Computed values

Compound  Symmetry  Theory  Result
orthorhombic Hf$_3$Nb$_3$H  Pmm2, No. 25  DFT (r2SCAN)  mass density 10.91 g cm⁻³; cohesive energy 5.87 eV per atom; density of states at the Fermi level 1.105 per eV per atom
Ra2CuSe  P3m1  DFT (r2SCAN)  mass density 6.18 g cm⁻³; energy relative to competing phases 79 meV per atom; cohesive energy 3.38 eV per atom; density of states at the Fermi level 0.34 per eV per atom
monoclinic K$_2$Ti$_3$O$_7$  P2$_1$/m, No. 11  r2SCAN+rVV10  mass density 3.50 g cm⁻³; energy relative to competing phases -7 meV per atom; cohesive energy 6.14 eV per atom
monoclinic Ba$_2$N$_2$Te  C2/m, No. 12  r2SCAN+D3  mass density 5.19 g cm⁻³; energy relative to competing phases 82 meV per atom; density of states at the Fermi level 0.28 per eV per atom
Fe2BeSi  P4/mmm  DFT (r2SCAN)  mass density 6.25 g cm⁻³; energy relative to competing phases 127 meV per atom; cohesive energy 4.56 eV per atom; density of states at the Fermi level 0.54 per eV per atom
trigonal Ti$_2$Os  P$\bar{3}$m1, No. 164  DFT (r2SCAN)  mass density 10.35 g cm⁻³; cohesive energy 6.39 eV per atom; density of states at the Fermi level 0.469 per eV per atom
orthorhombic LaRhH$_5$  Immm, No. 71  r2SCAN+rVV10  mass density 6.12 g cm⁻³; energy relative to competing phases 1 meV per atom; cohesive energy 3.68 eV per atom; density of states at the Fermi level 0.07 per eV per atom
tetragonal MgPdSn  P4/nmm, No. 129  DFT (r2SCAN)  mass density 6.78 g cm⁻³; energy relative to competing phases 65 meV per atom; cohesive energy 3.51 eV per atom; density of states at the Fermi level 0.44 per eV per atom
SbO(OH)  Cmc21  r2SCAN+D4  mass density 4.41 g cm⁻³; energy relative to competing phases 177 meV per atom
tetragonal LaSnO$_2$Cl  I4mm, No. 107  DFT (r2SCAN)  mass density 5.52 g cm⁻³; energy relative to competing phases 78 meV per atom; cohesive energy 5.42 eV per atom
orthorhombic Sr$_2$Ir$_5$B$_4$  Fmmm, No. 69  DFT (r2SCAN)  mass density 12.34 g cm⁻³; energy relative to competing phases 13 meV per atom; cohesive energy 6.46 eV per atom; density of states at the Fermi level 0.37 per eV per atom
rhombohedral Na$_3$SbSeS$_3$  R3m, No. 160  DFT (r2SCAN)  mass density 3.16 g cm⁻³; energy relative to competing phases 3 meV per atom; cohesive energy 3.07 eV per atom